Ag2MgSiS4 (Pc), elements: metals; r2SCAN+rVV10; energy of the cheapest swap of two unlike atoms 0.33 eV
MoRhSi (Pnma), (112) surface; r2SCAN; surface energy 2.26 J/m2